sulfur replacing nickel at a Σ9 (221)/[1-10] symmetrical tilt grain boundary in NiAl with the CsCl structure, 4.06 solute atoms per nm² by PBEsol + Landauer transport (remark: the same calculation in r2SCAN missed its lab check on pure metals' clean boundaries; a lower structure may exist; the solute changed the boundary's structure; may not be converged) -> solute-induced increase in specific grain boundary resistance 0.37 fΩ m², area-normalized resistance 1.43 fΩ m², average electron reflection coefficient 60.4 %, Landauer–Büttiker conductance per unit area 0.4216 ×10¹⁵ S/m²